Simulation summary

formula; space group; functional; modulus of rigidity [GPa]; Young's modulus (Y) [GPa]; expt.
strontium cobalt vanadate; I4_1cd; r2SCAN+U; 45; 117; -
Ca2O5Te; C2/c; r2SCAN; 64; 164; -
Mn3B; Cmcm; r2SCAN; 117; 261; -
half-Heusler RhSbTh; -; r2SCAN+rVV10; 48; 128; -
FePt2Be; P4/mmm; r2SCAN; 105; 272; -
4H-zinc monosulfide; -; r2SCAN; 36; 93; "ZnS (F-43m): Young's modulus 74.5 GPa (Cleartran grade); ZnS (sphalerite, F-43m): shear modulus 32.3 GPa (isotropic polycrystal average)"
Rb3Ga2As2; Immm; r2SCAN; 10.1; 27; -
B6Fe21Mn2; Fm-3m; r2SCAN; 82; 210; -
Mn2Pd5Zn; Pbam; r2SCAN; 60; 160; -
NdFe2Ge2; I4/mmm; r2SCAN; 55; 140; -
gamma-silver monoiodide; -; r2SCAN; 5; 14; AgI (β, P63mc): shear modulus 4.4 GPa, Young's modulus 12 GPa
BaAl2Sb2O7; R32; r2SCAN; 25; 65; -